Simulation summary

compound	symmetry	functional	remark	result	measured
In2Ga2MgCdO8	Cm	MACE-MPA-0 (machine-learned potential)	-	G$_{H}$ 46.36 GPa; Young's modulus E in the Hill approximation 125.1 GPa; highest phonon frequency at q = 0 for the cell used in the calculation 592.2 1/cm; enthalpy of mixing ΔH$_{mix}$ from the R3m end members InGaCdO$_{4}$ and InGaMgO$_{4}$ 7.538 meV/atom; Voigt-Reuss-Hill Poisson ratio ν$_{VRH}$ 0.349; aggregate compressional wave velocity V$_{P}$ 5.819 km s⁻¹	-
Ba$_{2}$ZrTaO$_{6}$	Fm$\bar{3}$m, no. 225	MACE-MPA-0 (machine-learned potential)	-	G$_{H}$ 75.04 GPa; Young's modulus E in the Hill approximation 192.5 GPa; highest phonon frequency at q = 0 for the cell used in the calculation 637.5 1/cm; enthalpy of mixing ΔH$_{mix}$ from the Pm$\bar{3}$m end members BaZrO$_{3}$ and BaTaO$_{3}$ -6.159 meV/atom; Voigt-Reuss-Hill Poisson ratio ν$_{VRH}$ 0.282; aggregate compressional wave velocity V$_{P}$ 5.850 km s⁻¹	-
PbGeSe2	Pmc21	LDA	-	G$_{H}$ 22.32 GPa; Young's modulus E in the Hill approximation 57.08 GPa; Voigt-Reuss-Hill Poisson ratio ν$_{VRH}$ 0.278	-
ordered Mg$_{0.5}$Cd$_{0.5}$Cl$_{2}$	C2/m, no. 12	MACE-MPA-0+D3(BJ) (machine-learned potential)	-	G$_{H}$ 14.45 GPa; Young's modulus E in the Hill approximation 36.41 GPa	-
ordered In$_{0.5}$Al$_{0.5}$P$_{0.25}$As$_{0.75}$	Amm2, no. 38	MACE-MPA-0 (machine-learned potential)	-	G$_{H}$ 27.24 GPa; Young's modulus E in the Hill approximation 72.04 GPa	-
antiperovskite Sr3PbO	Pm-3m	PBEsol	doubtful	G$_{H}$ 35.04 GPa; Young's modulus E in the Hill approximation 84.09 GPa; elastic stiffness coefficient c$_{11}$ 85.00 GPa; elastic stiffness coefficient c$_{12}$ 27.60 GPa; elastic stiffness coefficient c$_{44}$ 40.03 GPa; Voigt-Reuss-Hill Poisson ratio ν$_{VRH}$ 0.200	-
ordered Pt$_{5}$CdAs$_{0.5}$P$_{0.5}$	I4/mmm, no. 139	PET-OMat-S (machine-learned potential)	-	G$_{H}$ 51.15 GPa; Young's modulus E in the Hill approximation 140.5 GPa; highest phonon frequency at q = 0 for the cell used in the calculation 287.2 1/cm; enthalpy of mixing ΔH$_{mix}$ from the P4/mmm end members Pt$_{5}$CdAs and Pt$_{5}$CdP 3.604 meV/atom; Voigt-Reuss-Hill Poisson ratio ν$_{VRH}$ 0.373; aggregate compressional wave velocity V$_{P}$ 3.921 km s⁻¹	-
InGa2AlSbAs3	Cm	SevenNet-l3i5 (machine-learned potential)	-	G$_{H}$ 24.52 GPa; Young's modulus E in the Hill approximation 63.69 GPa; highest phonon frequency at q = 0 for the cell used in the calculation 304.6 1/cm; enthalpy of mixing ΔH$_{mix}$ from the Cm end members InGa$_{2}$AlSb$_{4}$ and InGa$_{2}$AlAs$_{4}$ 5.668 meV/atom; Voigt-Reuss-Hill Poisson ratio ν$_{VRH}$ 0.299; empirical Vickers hardness estimate 3.703 GPa	-
CuAu-I Al$_{0.5}$In$_{0.5}$As	-	PBE+D3	-	G$_{H}$ 32.18 GPa; Young's modulus E in the Hill approximation 82.25 GPa; enthalpy of mixing ΔH$_{mix}$ from the F$\bar{4}$3m end members InAs and AlAs 12.03 meV/atom; Voigt-Reuss-Hill Poisson ratio ν$_{VRH}$ 0.278; aggregate compressional wave velocity V$_{P}$ 4.762 km s⁻¹; shear sound speed (polycrystalline) 2.641 km s⁻¹	-
Pd6Bi3SbSe4	Cm	PET-OMAD-S (machine-learned potential)	-	G$_{H}$ 15.04 GPa; Young's modulus E in the Hill approximation 42.06 GPa; highest phonon frequency at q = 0 for the cell used in the calculation 235.3 1/cm; enthalpy of mixing ΔH$_{mix}$ from the C2/m end members Pd$_{3}$Bi$_{2}$Se$_{2}$ and Pd$_{3}$Sb$_{2}$Se$_{2}$ -6.467 meV/atom; Voigt-Reuss-Hill Poisson ratio ν$_{VRH}$ 0.399; aggregate compressional wave velocity V$_{P}$ 3.044 km s⁻¹	-
NiRu$_{3}$Al$_{4}$	Im$\bar{3}$m, no. 229	PET-OMat-S (machine-learned potential)	-	G$_{H}$ 105.1 GPa; Young's modulus E in the Hill approximation 265.9 GPa; highest phonon frequency at q = 0 for the cell used in the calculation 366.9 1/cm; enthalpy of mixing ΔH$_{mix}$ from the Pm$\bar{3}$m end members RuAl and NiAl -52.42 meV/atom; Voigt-Reuss-Hill Poisson ratio ν$_{VRH}$ 0.265; aggregate compressional wave velocity V$_{P}$ 6.663 km s⁻¹	-
ordered Ge$_{0.5}$Sn$_{0.25}$Si$_{0.25}$O$_{2}$	P$\bar{1}$, no. 2	rigid-ion Morse (force field)	-	G$_{H}$ 143.9 GPa; Young's modulus E in the Hill approximation 366.5 GPa; highest phonon frequency at q = 0 for the cell used in the calculation 957.0 1/cm; enthalpy of mixing ΔH$_{mix}$ from the P21/c end members GeSiO$_{4}$ and GeSnO$_{4}$ 21.79 meV/atom	-
HfZr3Al4N8	P-3m1	PET-OMat-S (machine-learned potential)	-	G$_{H}$ 149.7 GPa; Young's modulus E in the Hill approximation 368.1 GPa; elastic stiffness coefficient c$_{11}$ 464.8 GPa; elastic stiffness coefficient c$_{12}$ 102.0 GPa; elastic stiffness coefficient c$_{13}$ 64.03 GPa; elastic stiffness coefficient c$_{33}$ 669.1 GPa	-
Ba2CaPbO	P4/mmm	MACE-MPA-0 (machine-learned potential)	-	G$_{H}$ 22.99 GPa; Young's modulus E in the Hill approximation 57.70 GPa; highest phonon frequency at q = 0 for the cell used in the calculation 171.9 1/cm	-
Al6Sb2PAs3	Cm	MACE-MPA-0 (machine-learned potential)	-	G$_{H}$ 32.01 GPa; Young's modulus E in the Hill approximation 83.36 GPa; highest phonon frequency at q = 0 for the cell used in the calculation 387.7 1/cm; enthalpy of mixing ΔH$_{mix}$ from the R3m end members Al$_{2}$PAs and Al$_{2}$SbAs 1.361 meV/atom	-
ordered Ge$_{2.5}$Si$_{1.5}$C	Cm, no. 8	PET-MAD-S 1.6 (machine-learned potential)	-	G$_{H}$ 69.97 GPa; Young's modulus E in the Hill approximation 172.0 GPa	-
In3Al2P5	Imm2	GFN1-xTB (tight binding)	-	G$_{H}$ 30.06 GPa; Young's modulus E in the Hill approximation 78.69 GPa; Voigt-Reuss-Hill Poisson ratio ν$_{VRH}$ 0.309; empirical Vickers hardness estimate 4.539 GPa; aggregate compressional wave velocity V$_{P}$ 5.344 km s⁻¹; shear sound speed (polycrystalline) 2.810 km s⁻¹	-
In$_{3}$Sn	I4/mmm, no. 139	PET-OMAD-S (machine-learned potential)	-	G$_{H}$ 6.11 GPa; Young's modulus E in the Hill approximation 17.50 GPa; elastic stiffness coefficient c$_{11}$ 46.03 GPa; elastic stiffness coefficient c$_{12}$ 41.47 GPa; elastic stiffness coefficient c$_{13}$ 42.98 GPa; elastic stiffness coefficient c$_{33}$ 45.54 GPa	-
diamond (C)	-	PET-OMat-S (machine-learned potential)	-	G$_{H}$ 493.2 GPa; Young's modulus E in the Hill approximation 1066 GPa; elastic stiffness coefficient c$_{11}$ 1000 GPa; elastic stiffness coefficient c$_{12}$ 136.3 GPa; elastic stiffness coefficient c$_{44}$ 538.8 GPa; Voigt-Reuss-Hill Poisson ratio ν$_{VRH}$ 0.081	shear modulus 535 GPa (diamond, isotropic average), Young's modulus 1100 GPa (diamond, approximate value), C11 1070 GPa (diamond, single crystal), C12 124.4 GPa (diamond, single crystal, 300.7 K), C44 577 GPa (diamond, 293 K), Poisson's ratio 0.07 (diamond, CVD)
Zr$_{2}$TaC$_{2}$N	I4/mmm, no. 139	PET-MAD-S 1.6 (machine-learned potential)	-	G$_{H}$ 150.0 GPa; Young's modulus E in the Hill approximation 366.8 GPa; elastic stiffness coefficient c$_{11}$ 396.1 GPa; elastic stiffness coefficient c$_{12}$ 187.2 GPa; elastic stiffness coefficient c$_{13}$ 63.68 GPa; elastic stiffness coefficient c$_{33}$ 562.4 GPa	-
LaYNb$_{2}$O$_{8}$	C2, no. 5	r2SCAN	-	G$_{H}$ 53.16 GPa; Young's modulus E in the Hill approximation 140.6 GPa; highest phonon frequency at q = 0 for the cell used in the calculation 806.6 1/cm; enthalpy of mixing ΔH$_{mix}$ from the C2/c end members LaNbO$_{4}$ and YNbO$_{4}$ 13.51 meV/atom; Voigt-Reuss-Hill Poisson ratio ν$_{VRH}$ 0.322; aggregate compressional wave velocity V$_{P}$ 5.959 km s⁻¹	-
Sc$_{2}$ZnO$_{4}$	Fd$\bar{3}$m, no. 227	MACE-MPA-0 (machine-learned potential)	-	G$_{H}$ 70.01 GPa; Young's modulus E in the Hill approximation 183.0 GPa; elastic stiffness coefficient c$_{11}$ 224.4 GPa; elastic stiffness coefficient c$_{12}$ 124.6 GPa; elastic stiffness coefficient c$_{44}$ 87.81 GPa; Voigt-Reuss-Hill Poisson ratio ν$_{VRH}$ 0.307	-
ordered Cd$_{0.2}$Zn$_{0.8}$S$_{0.8}$Se$_{0.2}$	R3m, no. 160	Stillinger-Weber (force field)	-	G$_{H}$ 30.80 GPa; Young's modulus E in the Hill approximation 82.17 GPa; elastic stiffness coefficient c$_{11}$ 128.2 GPa; elastic stiffness coefficient c$_{12}$ 61.66 GPa; elastic stiffness coefficient c$_{13}$ 58.29 GPa; elastic stiffness coefficient c$_{33}$ 129.8 GPa	-
MgPbSSe	R3m, no. 160	PBEsol	-	G$_{H}$ 32.61 GPa; Young's modulus E in the Hill approximation 83.46 GPa; elastic stiffness coefficient c$_{11}$ 99.71 GPa; elastic stiffness coefficient c$_{12}$ 39.81 GPa	-
TiSn$_{2}$S$_{4}$Se$_{2}$	Cm, no. 8	SevenNet-0+D3(BJ) (machine-learned potential)	-	G$_{H}$ 15.82 GPa; Young's modulus E in the Hill approximation 41.00 GPa; Voigt-Reuss-Hill Poisson ratio ν$_{VRH}$ 0.295	-
ordered CdTe$_{0.25}$Se$_{0.75}$	P$\bar{4}$3m, no. 215	PBE	-	G$_{H}$ 14.52 GPa; Young's modulus E in the Hill approximation 39.12 GPa; enthalpy of mixing ΔH$_{mix}$ from the F$\bar{4}$3m end members CdTe and CdSe 10.39 meV/atom; Voigt-Reuss-Hill Poisson ratio ν$_{VRH}$ 0.347; aggregate compressional wave velocity V$_{P}$ 3.392 km s⁻¹; shear sound speed (polycrystalline) 1.641 km s⁻¹	-
AgInSe$_{2}$	P3m1, no. 156	MACE-MPA-0 (machine-learned potential)	-	G$_{H}$ 8.49 GPa; Young's modulus E in the Hill approximation 23.80 GPa; elastic stiffness coefficient c$_{11}$ 53.17 GPa; elastic stiffness coefficient c$_{12}$ 38.35 GPa; elastic stiffness coefficient c$_{13}$ 29.04 GPa; elastic stiffness coefficient c$_{33}$ 66.55 GPa	-
Sc2InGaAl2N6	C2, #5	PET-OMAD-S (machine-learned potential)	-	G$_{H}$ 120.0 GPa; Young's modulus E in the Hill approximation 303.1 GPa; highest phonon frequency at q = 0 for the cell used in the calculation 680.0 1/cm; enthalpy of mixing ΔH$_{mix}$ from the Imm2 end members ScInAlN$_{3}$ and ScGaAlN$_{3}$ 8.273 meV/atom	-
NaCuO$_{2}$	C2/m, no. 12	SevenNet-l3i5 (machine-learned potential)	-	G$_{H}$ 27.96 GPa; Young's modulus E in the Hill approximation 73.23 GPa; Voigt-Reuss-Hill Poisson ratio ν$_{VRH}$ 0.309; aggregate compressional wave velocity V$_{P}$ 4.987 km s⁻¹; shear sound speed (polycrystalline) 2.620 km s⁻¹; Debye temperature Θ$_{D}$ from the average sound velocity 380.2 K	-
FeCoNi	I4mm	EAM (force field)	-	G$_{H}$ 56.18 GPa; Young's modulus E in the Hill approximation 150.4 GPa; elastic stiffness coefficient c$_{11}$ 264.6 GPa; elastic stiffness coefficient c$_{12}$ 60.43 GPa; elastic stiffness coefficient c$_{13}$ 143.2 GPa; elastic stiffness coefficient c$_{33}$ 173.8 GPa	FeCoNi (Fm-3m): shear modulus 60 GPa (polycrystal), Young's modulus 162 GPa (polycrystal)
Fe$_{2}$PtPd	Pmmm, no. 47	EAM (force field)	-	G$_{H}$ 57.68 GPa; Young's modulus E in the Hill approximation 156.9 GPa	-
Ti4Co4Sb3As	P-43m	PBE	-	G$_{H}$ 78.14 GPa; Young's modulus E in the Hill approximation 198.7 GPa; highest phonon frequency at q = 0 for the cell used in the calculation 287.1 1/cm; enthalpy of mixing ΔH$_{mix}$ from the F$\bar{4}$3m end members TiCoSb and TiCoAs 22.05 meV/atom; Voigt-Reuss-Hill Poisson ratio ν$_{VRH}$ 0.272; aggregate compressional wave velocity V$_{P}$ 5.846 km s⁻¹	-